DFT results

Crystal & Symmetry & Theory & Result \\
\hline
B1 indium nitride & - & GGA-PBEsol & shear modulus (Hill average) 104.9 GPa; Young's modulus (Hill average) 263.3 GPa; elastic constant C11 288.0 GPa; elastic constant C12 124.9 GPa; elastic constant C44 124.1 GPa; Poisson's ratio (Hill average) 0.255 \\
Ru7Co & P4/mmm & MACE-MPA-0 (machine-learned potential) & shear modulus (Hill average) 189.0 GPa; Young's modulus (Hill average) 468.9 GPa; Poisson's ratio (Hill average) 0.241; longitudinal speed of sound in a polycrystal 6.888 km/s; transverse speed of sound in a polycrystal 4.025 km/s; elastic Debye temperature 556.2 K \\